According to DFT (r2SCAN), NdTiO2N (space group Pnma) (remark: 4f moments left out) has a net moment of 0.0 μB per atom.
According to DFT (r2SCAN), O<sub>6</sub>Pb<sub>3</sub>Sr (space group R3, no. 146) has a net moment of 0.0 μB per atom.